First-principles data

We ran r2SCAN+D4 on Hg2OBr (C2/c) and found that its volume is 25.1 Å³/atom.

When UTa4N4 (I4/m) is calculated with r2SCAN meta-GGA, the bulk modulus is 262 GPa.

When KGdS2 (R-3m) is calculated with GGA-PBE, the density is 4.03 g/cm³, the energy above competing phases is -183 meV/atom and the cohesive energy is 4.57 eV/atom.

When Sr4LaRh12 (I-4m2) is calculated with r2SCAN meta-GGA, the formation energy is -0.20 eV/atom.

When Cs2SrMgBi2 (Ibam) is calculated with HSE06 hybrid DFT, the theoretical least direct gap is 1.42 eV.

When FeTe (P4_2/mmc) is calculated with r2SCAN meta-GGA, the density is 5.23 g/cm³, the cohesive energy is 3.12 eV/atom and the states at Fermi level is 0.301 per eV per atom. As measured, FeTe (P4/nmm) has a density of 6.8 g/cm³ and a cohesive energy of 650 kJ/mol (heats of formation).

We ran r2SCAN+U on MnFeRe2O8 (Cm) and found that its volume is 11.0 Å³/atom.

When FeOCl (Pmmn) is calculated with HSE06 hybrid DFT, the theoretical least direct gap is 3.27 eV.